Simulation summary

Crystal	Symmetry	System	Method	Double acceptor level (-/2-) above E_v [eV]	Double acceptor level (-/2-) below E_c [eV]
Zn4P6N12S	I-43m	interstitial S	r2SCAN with HSE06 band edges	4.94	0.89